Simulation summary

Q: What does r²SCAN-D4/SMD//B3LYP-D4 give for the aqueous cleavage of the Si-Si bond of Si(OH)-Si across the dimer of a nine-atom cage cut from Si(100) and capped with H (a cluster model of silicon) by F⁻ (3 further explicit waters, etchant at 1 mol/L, associative path) (remark: this method missed its lab check; the change with temperature is unreliable)?
A: The log10(k$_{Eyring}$/s⁻¹) per bond at 80 °C with 1 mol/L etchant is 1.0.

Task: estimate the DLPNO-CCSD(T)/CBS//B3LYP-D4 plus ωB97M-V/SMD solvation result for the aqueous cleavage of the Si-O bond of SiH3-OSiH3 (a cluster model of hydrogen silsesquioxane) by OH⁻ (3 further explicit waters, etchant at 1 mol/L, associative path) (remark: this method missed its lab check; the change with temperature is unreliable; rough, as its top isn't a saddle).
Answer: log10(k$_{Eyring}$/s⁻¹) per bond at 80 °C with 1 mol/L etchant 5.8

Q: What does PBE0-D3(BJ)/SMD//B3LYP-D4 give for the hydrolytic cleavage of the Si-Si bond of SiH$_2$(OH)-Si(SiH$_3$)$_3$ in liquid water (cluster model for Si) (3 additional explicit water molecules, pure water, direct pathway without an adduct) (remark: this method missed its lab check; the change with temperature is unreliable)?
A: The log10 of the per-bond transition state theory rate in s⁻¹ at 80 °C in pure H2O is 0.8 and the log10 of the per-bond transition state theory rate in s⁻¹ at 160 °C in pure H2O is 1.8.

Task: estimate the LC-ωPBE-D3(BJ)/SMD//B3LYP-D4 result for the attack of HF(aq) that breaks the Si–N bond of SiF$_3$-NHSiH$_3$ (a cluster representing silicon nitride) (associative pathway, 3 additional explicit waters, etchant concentration 1 mol/L) (remark: this method missed its lab check; the change with temperature is unreliable; ωB97M-V's Si-N barriers are far below those from measured etch rates).
Answer: log10(k$_{Eyring}$/s⁻¹) per bond at 80 °C with 1 mol/L etchant 5.9

Task: estimate the ωB97M-V/C-PCM//B3LYP-D4 result for the aqueous cleavage of the Si-N bond of Si(NH2)(OH)2-N(SiH3)2 (a cluster model of silicon nitride) by OH⁻ (3 further explicit waters, etchant at 1 mol/L, associative path) (remark: this method missed its lab check; the change with temperature is unreliable; ωB97M-V's Si-N barriers are far below those from measured etch rates).
Answer: log10(k$_{Eyring}$/s⁻¹) per bond at 80 °C with 1 mol/L etchant 4.2

Task: estimate the r²SCAN-D4/SMD//B3LYP-D4 result for the cleavage of the Si–C bond in Si(CH$_2$SiH$_3$)F$_2$-CH$_2$SiH$_3$ (model cluster for SiC or SiCO) by aqueous OH⁻ (associative pathway, 3 additional explicit waters, etchant concentration 1 mol/L) (remark: this method missed its lab check; the change with temperature is unreliable).
Answer: log10(k$_{Eyring}$/s⁻¹) per bond at 80 °C with 1 mol/L etchant -3.9

Task: estimate the LC-ωPBE-D3(BJ)/SMD//B3LYP-D4 result for Si–H scission in Si native oxide by HF(aq) (cluster model: Si(OSiH$_3$)(SiH$_3$)$_2$-H) (associative pathway, 3 additional explicit waters, etchant concentration 1 mol/L) (remark: this method missed its lab check; the change with temperature is unreliable).
Answer: log10(k$_{Eyring}$/s⁻¹) per bond at 80 °C with 1 mol/L etchant 0.3

Task: estimate the ωB97M-V/C-PCM//B3LYP-D4 result for the aqueous cleavage of the Si-Cl bond of Si(OSiH3)(OH)2-Cl (a cluster model of SiO2 with leftover Cl) by HF2⁻ (3 further explicit waters, etchant at 1 mol/L, associative path) (remark: this method missed its lab check; the change with temperature is unreliable).
Answer: log10(k$_{Eyring}$/s⁻¹) per bond at 80 °C with 1 mol/L etchant 7.6

Task: estimate the r²SCAN-D4/SMD//B3LYP-D4 result for H$_3$PO$_4$-mediated Ga–P bond scission in the GaP model cluster Ga(OH)$_2$(H$_2$O)-PH$_2$ in water (extra explicit waters: 3, etchant: 1 M, path: new group binds to the metal first) (remark: this method missed its lab check; the change with temperature is unreliable; the metal has fewer neighbors than in many solids, so may react far more easily than its film; the metal may hold too few waters; ωB97M-V's barriers on metals are below measured ones).
Answer: log10(k$_{Eyring}$/s⁻¹) per bond at 80 °C with 1 mol/L etchant 4.5 and log10(k$_{Eyring}$/s⁻¹) per bond at 160 °C with 1 mol/L etchant 6.0

Task: estimate the LC-ωPBE-D3(BJ)/SMD//B3LYP-D4 result for the acetic acid-assisted cleavage of the Si-Si bond in the Si model cluster Si(SiH$_3$)F$_2$-SiH$_3$ by HF in water (microsolvated by 3 additional H2O, c(preassociated etchant) = 1 mol/L, associative path) (remark: this method missed its lab check; the change with temperature is unreliable; rough, as its top isn't a saddle; B3LYP-D4 and ωB97M-V disagree, so the saddle may be misplaced).
Answer: per-bond log10 TST rate (rate in s⁻¹) for 1 M preassociated etchant at T = 80 °C -2.0

Task: estimate the DLPNO-CCSD(T)/CBS//B3LYP-D4 plus ωB97M-V/SMD solvation result for water attack on SiH$_3$-Cl with Si–Cl bond rupture in aqueous media (pure water, 3 explicit water molecules added, via the associative pathway) (remark: this method missed its lab check; the change with temperature is unreliable).
Answer: log10 of the per-bond transition state theory rate in s⁻¹ at 80 °C in pure H2O 6.8 and log10 of the per-bond transition state theory rate in s⁻¹ at 160 °C in pure H2O 6.7

Task: estimate the PBE0-D3(BJ)/SMD//B3LYP-D4 result for Si–N bond cleavage in the silicon nitride cluster model Si(NHSiH$_3$)$_2$(OH)-NHSiH$_3$ by F⁻ with NH$_4$⁺ in aqueous solution (microsolvated by 3 additional H2O, c(preassociated etchant) = 1 mol/L, associative path) (remark: this method missed its lab check; the change with temperature is unreliable; a lower path may exist; ωB97M-V's Si-N barriers are far below those from measured etch rates).
Answer: per-bond log10 TST rate (rate in s⁻¹) for 1 M preassociated etchant at T = 80 °C -1.4